DFT results

r2SCAN meta-GGA gives TaWCN [Pmm2] a density of 15.30 g/cm³, an energy above competing phases of 38 meV/atom, a cohesive energy of 7.81 eV/atom and a states at Fermi level of 0.08 per eV per atom.